Computed values

Compound	Space group	Case	Functional	Calculated Eg [eV]	experiment
tetragonal Ca3Ag2Si	P4/mmm, No. 123	in the Ca3Ag2Ga lattice	r2SCAN+SOC	0.00	-
tetragonal CuHg2AlSe4	I-4, No. 82	-	TASK	0.57	-
Mg2GeO4	Imma	-	HISS+SOC	5.99	Mg2GeO4 (spinel, Fd-3m): optical gap = 5.1 eV (film, spectroscopic ellipsometry)
orthorhombic ScNb2B4	Immm, No. 71	-	DFT-PBEsol	0.00	-